Calculated properties

Within PBEsol ΔSCF on r2SCAN+rVV10 geometries, a surface W atom (bonded to 10 W, and to F of the adsorbate; level with the adsorbate-free surface's top heavy atom; one of 3 alike) beside reacted HF (split into F (on W) and H (on W)) on pristine W(110) (adsorbed at a surface density of 0.88 × 10¹⁴ per cm²) (remark: its lab check passed, but had no case like this; other products may be lower) is found to have a core-level W 4f7/2 binding energy (from the Fermi level, calibrated to one measured line) of 31.35 eV and a core-level W 4f7/2 binding-energy shift (relative to the substrate's own line) of -0.04 eV.